r2SCAN on HSE06 geometries run on monoclinic hafnium oxide, Ti_Hf-O_i, charge -1, spin 1/2, about C1 symmetry, nucleus: O with 3 Hf at 2.04 to 2.15 Å, 2.53 Å from the atom with the most spin (remark: this charge is never the stable one) finished: oxygen-17 quadrupole coupling constant (QCC) = 0.78 MHz, site spin magnetisation (Voronoi-cell integration) = 0.037 electrons
r²SCAN run on amorphous indium gallium zinc oxide with an atomic ratio of In:Ga:Zn = 3:2:1, In atom (bonded to 6 O; 3.83 Å from the defect) at an O vacancy holding one H (charge +1; as H on metal; the missing O was bonded to 2 In and 1 Ga; nearest metals In at 1.9 Å, In at 2.1 Å, Ga at 2.7 Å, Ga at 3.1 Å and Ga at 3.4 Å) (remark: such values missed their lab check, which had only other elements; a learned potential made the glass) finished: C_Q (e²qQ/h) of ¹¹⁵In = -133 MHz, η_Q = 0.32
ωB97M-V/SMD//B3LYP-D4 run on intermediate in the aqueous cleavage of the Si-Si bond of Si(OH)-Si at a corner of a ten-atom cage cut from silicon and capped with H, as on a (111) face (a cluster model of silicon) by water (helped by NH3), 3 further explicit waters, etchant at 1 mol/L, direct path with no adduct; at this point: with the bond broken and a new group on the center finished: Si-Si WBO (bond to leaving group) = 0.22, q_IAO(central Si) = 0.98 e, intrinsic atomic orbital (IAO) charge of the departing silicon = -0.28 e
r²SCAN run on N vacancy with added H near the interface of Si3N4 on the polar faces of Al0.25Ga0.75N, interface 1: metal-face Al0.25Ga0.75N(0001)/Si3N4, 1.4 Å into Al0.25Ga0.75N (remark: one site in one model; the passivant doesn't stay bonded at the defect; its depth differs with its charge; not checked against measurements) finished: E_bind of H (isolated-atom reference, positive = stable against loss of the atom), same charge +2 with and without the atom = 4.07 eV, E_bind of H (isolated-atom reference, positive = stable against loss of the atom), same charge +1 with and without the atom = 1.97 eV, binding energy relative to an isolated H atom (positive if bound) with the Fermi level at the valence band maximum of Al0.25Ga0.75N = 3.94 eV, binding energy relative to an isolated H atom with the Fermi level at midgap of Al0.25Ga0.75N (positive = bound) = 2.66 eV
rev-vdW-DF2//r2SCAN+rVV10 run on β-Si3N4(0001) at surface densities of 6.0 F nm⁻² and 6.0 NH nm⁻², etch step (*N)SiF3 + CH3F(g) → *N(CH3) + SiF4(g) (CH3F breaking the last Si-N back bond; once the site has reacted with 2 HF), 1.50 nm² supercell (remark: not checked against measurements) finished: reactant adsorption energy (negative if bound) = -0.38 eV, ΔE_rxn with reactants and products at infinite separation = -0.79 eV, ΔE_rxn from isolated reactants to adsorbed products (before desorption) = -1.06 eV, E_des of the gaseous product = 0.27 eV
RPBE on r2SCAN geometries run on clean (111) surface of copper, one impact of a neutral 50 eV Ar atom, 30° off-normal incidence, aimed along a line 0.44 Å from one top-layer Cu atom and 1.77 Å from another, substrate temperature 0 K (remark: not checked against measurements; one trajectory, not a mean) finished: lasting change in total energy on going from the undisturbed target and free incident particle to the relaxed target plus any departed particles at rest = 1.32 eV
DD-r2SCAN run on bixbyite In2O3 [Ia-3], N on O's site next to interstitial H, net spin 1 μB at charge +1 and 0 μB at charge 0, in a metastable form at charge +1 (remark: one charge is never the lowest (negative U)) finished: (+/0) level relative to the valence band maximum = 1.32 eV, (+/0) level's depth below the conduction band minimum = 2.20 eV
B2GP-PLYP-D3(BJ)//ωB97X-D3(BJ) run on gas-phase dissociative electron capture by [LaCl3(thf)] producing Cl⁻ and neutral [LaCl2(thf)], thf: tetrahydrofuran (remark: not checked against measurements) finished: thermodynamic threshold energy at 0 K = 2.14 eV
PBEsol on HSE06 geometries run on monoclinic gallium oxide, vanadium incorporated on the gallium sublattice, charge +1, spin 1/2, on the Ga site with 6 O at a mean 2.00 Å, about Cs symmetry, nucleus: Ga with 4 O at 1.83 to 1.88 Å, 3.47 Å from the atom with the most spin, mean of 2 alike finished: ⁶⁹Ga quadrupole coupling constant = 17.3 MHz, site spin magnetisation (Voronoi-cell integration) = 0.000 electrons
r2SCAN + transition-state theory run on O_i in a melt-quenched a-InGaZnO4 model, dT/dt = -3 K/ps during the quench, site average (remark: a learned potential made the glass; not checked against measurements; it may sooner change its charge at most sites; a lower hop is often missed) finished: log10 of the lowest-barrier rate, s⁻¹, for relocating the O-O bond onto another O pair, charge state 0, T = 100 °C = 0.7, log10 of the lowest-barrier rate, s⁻¹, for relocating the O-O bond onto another O pair, charge state 0, T = 250 °C = 4.3, log10 of the lowest-barrier rate, s⁻¹, for relocating the O-O bond onto another O pair, charge state 0, T = 400 °C = 6.3
r2SCAN+rVV10//rev-vdW-DF2 run on reaction Si2Cl6* → 2 SiCl3* on Si/Ti-terminated C54-TiSi2(131) (axes a < b < c) (remark: not checked against measurements) finished: reaction energy E_rxn, non-interacting separate adsorbates = -2.84 eV
HSE06-D3(BJ)//r2SCAN+rVV10 run on amorphous Ta2O5 with a surface OH density of 4.7 nm⁻², reaction O-H* + Hf(NEtMe)4 → O-Hf(NEtMe)3* + HNEtMe (first ligand exchange), 1.27 nm² surface cell (remark: r2SCAN+rVV10 missed its lab check on barriers; no saddle was found; one patch of a glass that a learned potential made) finished: overall energy barrier including desorption (largest rise from any state to a subsequent one) = 0.76 eV